First-principles data

| formula | symmetry | system | method | remark | result |
|---|---|---|---|---|---|
| Cd substituting for Al at the Σ7 (321)[-111] symmetric tilt grain boundary in fcc Al | - | one Cd atom per 0.30 nm² of boundary, pulled along its normal at 0 K with the lateral lattice held, 52-site bicrystal 4.9 Å across at its narrowest with boundaries 14 Å apart | RPBE | not checked against measurements; a rearranged structure's, as its atoms slid first; usually a few % past an instability | ideal strength in tension, taken as the highest normal stress 6.1 GPa |
| silicon carbodiimide nitride (Si2CN4) | No. 41 | tantalum interstitial | r2SCAN | the spin is unsure; a lower state may be missing | no. of unpaired electrons for defect charge -3 0.0; μ_Ta in the PAW sphere at defect charge state q = +4 0.59 Bohr magnetons; μ_Ta in the PAW sphere at defect charge state q = +2 0.67 Bohr magnetons |
| [GeCl3]⁻(aq) | - | three-coordinate pyramidal, singlet | B3LYP-D4/C-PCM with 12 explicit outer waters | - | average bond distance r(Ge–Cl) 2.371 Å; count of donated hydrogen bonds to outer-sphere water 0.00; number of hydrogen bonds accepted from outer-sphere water molecules 4 |
| the reaction Zr(MeCp)(CH3)* → Zr(CH3)* + (MeCp)* on Al-terminated D023-ZrAl3(110) | - | - | RPBE//rev-vdW-DF2 | this method puts whole depositions too far uphill | ΔE_rxn (species adsorbed separately) 1.26 eV |
| isolated slab with 6 metal-atom layers built from bulk P21/c Hf0.5Zr0.5O2 in the (111) orientation | - | alternating Hf and Zr planes, bare slab, 2 Y replacing Hf plus 1 O vacancy per 49 Å² in-plane cell, dopants one cation layer below the surface | PBEsol on r2SCAN+rVV10 geometries | the same calculation in r2SCAN+rVV10 missed its lab check | segregation energy of Y dopants from mid-film sites (negative if energetically favourable) -0.555 eV per Y |
| the aqueous equilibrium [Ru(C2H3O2)(H2O)5]⁺ ⇌ [Ru(C2H3O2)(OH)(H2O)4] + H⁺ | - | ligand, in any protonation state: acetate | r2SCAN-D4/SMD//B3LYP-D4 with no outer waters and a literature proton hydration energy | the same calculation in ωB97M-V/SMD missed its lab check; the method's mean absolute error on like measurements is 4.0 log units | −log₁₀ Ka (T = 25 °C) 10.8 |
| amorphous SiOC (9 at.% C, no H, modeled as Si42C10O64) | - | reaction Si-O + HBr → Si-Br + H-O of one molecule with one Si-O bond, site selected as typical, Si–O distance 1.63 Å, first shell of 4 O for the attacked Si and 2 Si for the leaving O, Si–O–Si = 134° | rev-vdW-DF2 on r2SCAN+rVV10 geometries | barely checked against measurements; the glass is a bond-switching model; probably about 0.2 eV too low, to judge by coupled cluster on molecules; the attacked bond doesn't fully break | energy of the activated complex relative to the free gas and the bare glass 1.90 eV; ΔE‡ relative to the molecule's lowest minimum beside the bond 2.27 eV |
| clean Rh(111) | - | band of the symmetric C-H stretch of CH3 bonded to Al (one mode per cell) at the reacting site after the step AlMe3 → AlMe2* + Me*, simulation cell of 1.0 nm² | PBEsol | such values missed their lab check in r2SCAN+rVV10; the product may have lower forms | ω_harm 2946 cm-1 |